Computed values

compound & case & theory & result \\
\hline
polar Pca2₁ ZrO$_2$ containing Mg on 3.12% of cation sites together with compensating O-site vacancies on 1.56% of O sites & (001) film at +3% biaxial strain, one quasi-random Zr31MgO63 cell & r²SCAN+rVV10 & effective CN of Mg 5.0; d$_{mean}$(Mg), bond length 2.081 Å; effective CN of Zr 6.3; d$_{mean}$(Zr), bond length 2.152 Å; effective CN of O 3.2; d$_{mean}$(O), bond length 2.151 Å \\
polar Pca2₁ Hf$_{0.5}$Zr$_{0.5}$O$_2$ containing Mg on 3.12% of cation sites together with compensating O-site vacancies on 1.56% of O sites & (001) film at -3% biaxial strain, one quasi-random Zr16Hf15MgO63 cell & r²SCAN+rVV10 & effective CN of Mg 5.6; d$_{mean}$(Mg), bond length 2.080 Å; effective CN of Hf 6.7; d$_{mean}$(Hf), bond length 2.104 Å; effective CN of Zr 6.7; d$_{mean}$(Zr), bond length 2.119 Å \\